Calculated properties

Formula	Symmetry	Case	Method	Remark	Result
Hf4Au4InGa3	P-43m	at 4 GPa	PET-OMAD-S (machine-learned potential)	without LO-TO splitting	highest phonon wavenumber at q = 0 (without LO–TO splitting) 206 1/cm
PtPdSe4	P2_1/c	biaxial ε∥ = +3%, (001) plane	r2SCAN+rVV10	-	energy difference ΔE with respect to the unstrained lattice 20.12 meV/atom; avg. in-plane stress (+ = tension) 4.636 GPa
BaMg2Cu2	I4/mmm	-	DFT (r2SCAN)	-	formation energy from the elements 0.0 eV per atom
Mg2BN2Br	C2/c	-	PBEsol+SOC	-	calculated VBM–CBM gap 3.3 eV